{"formula": "SnTaBa2O6", "sg": "#123", "xc": "GGA-PBE", "enthalpy of formation [eV/atom]": -2.54}
{"formula": "ordered NaTa0.5Nb0.5O3", "sg": "#83", "xc": "GGA-PBEsol", "enthalpy of formation [eV/atom]": -2.66}
{"formula": "RuGe", "sg": "Pm-3m", "xc": "r²SCAN", "enthalpy of formation [eV/atom]": -0.22}
{"formula": "Zr2HfCN2", "sg": "#15", "xc": "DFT-LDA", "remark": "doubtful: it includes the strain energy of another functional's geometry", "enthalpy of formation [eV/atom]": -1.99}
{"formula": "ZrGe3Si2N8", "sg": "Pm", "xc": "PET-MAD-S 1.6 (machine-learned potential)", "enthalpy of formation [eV/atom]": -0.72}
{"formula": "InGaY2N4", "sg": "P-42m", "xc": "WC", "enthalpy of formation [eV/atom]": -0.80}
{"formula": "IrCo3Si4", "sg": "#146", "xc": "MACE-MPA-0 (machine-learned potential)", "enthalpy of formation [eV/atom]": -0.61}
{"formula": "MgZn2Se3", "sg": "Imm2", "xc": "GGA-PBE", "remark": "doubtful: it includes the strain energy of another functional's geometry", "enthalpy of formation [eV/atom]": -0.88}
{"formula": "NbV2TiSi8", "sg": "#25", "xc": "revTPSS", "remark": "doubtful: it includes the strain energy of another functional's geometry", "enthalpy of formation [eV/atom]": -0.52}
{"formula": "Hf2CS2", "sg": "#139", "xc": "r2SCAN+rVV10", "enthalpy of formation [eV/atom]": -1.06}
{"formula": "Zn4SnO5", "sg": "#160", "xc": "GGA-PBEsol", "enthalpy of formation [eV/atom]": -1.35}
{"formula": "ordered Zr0.25Ti0.75Si", "sg": "#6", "xc": "GGA-PBE", "remark": "doubtful: it includes the strain energy of another functional's geometry", "enthalpy of formation [eV/atom]": -0.79}
{"formula": "Sc3C2F", "sg": "P-3m1", "case": "P3m1 order with 17% unlike pairs", "xc": "r²SCAN", "enthalpy of formation [eV/atom]": -1.21}
{"formula": "Al2Ga3InAs6", "sg": "#8", "xc": "r²SCAN", "enthalpy of formation [eV/atom]": -0.48}
{"formula": "PbCu2P2Cl2", "sg": "#42", "xc": "GGA-PBE", "enthalpy of formation [eV/atom]": -0.25}
{"formula": "ScB2N3", "sg": "#42", "xc": "r2SCAN+rVV10", "remark": "doubtful: it includes the strain energy of another functional's geometry", "enthalpy of formation [eV/atom]": -0.88}
{"formula": "CuMo2", "sg": "#164", "xc": "MACE-MPA-0 (machine-learned potential)", "enthalpy of formation [eV/atom]": 0.37}
{"formula": "GdRbCs2Cl6", "sg": "#225", "xc": "PBE+U", "enthalpy of formation [eV/atom]": -2.53}
{"formula": "ordered Ca0.2Sr0.8", "sg": "#166", "xc": "r²SCAN", "enthalpy of formation [eV/atom]": 0.02}
{"formula": "HfTiRuN3", "sg": "P3m1", "xc": "GGA-PBEsol", "remark": "doubtful: it includes the strain energy of another functional's geometry", "enthalpy of formation [eV/atom]": -1.35}
{"formula": "Ti2PbCN2", "sg": "P3m1", "xc": "GGA-PBE", "enthalpy of formation [eV/atom]": -0.53}
{"formula": "alpha-V2Pb3O8", "xc": "BLYP", "remark": "doubtful: it includes the strain energy of another functional's geometry", "enthalpy of formation [eV/atom]": -2.00, "lab value": "V2Pb3O8 (P21/c): formation enthalpy = -2374 kJ/mol (298 K)"}
{"formula": "Al4NPAs2", "sg": "R3m", "xc": "PET-MAD-S 1.6 (machine-learned potential)", "enthalpy of formation [eV/atom]": -0.59}
{"formula": "Nb4TaN5", "sg": "C2/m", "xc": "GGA-PBE", "enthalpy of formation [eV/atom]": -0.95}
{"formula": "AlW2N3", "sg": "#156", "xc": "PW91", "remark": "doubtful: it includes the strain energy of another functional's geometry", "enthalpy of formation [eV/atom]": -0.69}
{"formula": "W4S3Se4Te", "sg": "P3m1", "xc": "DFT-LDA", "remark": "doubtful: it includes the strain energy of another functional's geometry", "enthalpy of formation [eV/atom]": -0.67}
{"formula": "ordered Mg0.5Cd0.5O", "sg": "#123", "xc": "SCAN", "remark": "doubtful: it includes the strain energy of another functional's geometry", "enthalpy of formation [eV/atom]": -1.99}
{"formula": "ZrHf2SiO8", "sg": "#3", "xc": "SCAN", "remark": "doubtful: it includes the strain energy of another functional's geometry", "enthalpy of formation [eV/atom]": -3.52}
{"formula": "ordered Hf0.25Ti0.75Si", "sg": "#47", "xc": "GGA-PBE", "remark": "doubtful: it includes the strain energy of another functional's geometry", "enthalpy of formation [eV/atom]": -0.48}
{"formula": "Fe2CaB2O7", "sg": "#167", "xc": "PBE+U", "enthalpy of formation [eV/atom]": -2.52}
{"formula": "AlPtCoTi", "sg": "#99", "xc": "MACE-MPA-0 (machine-learned potential)", "enthalpy of formation [eV/atom]": -0.73}
{"formula": "Pt2EuAs2", "sg": "#129", "xc": "PBE+U", "enthalpy of formation [eV/atom]": -0.77}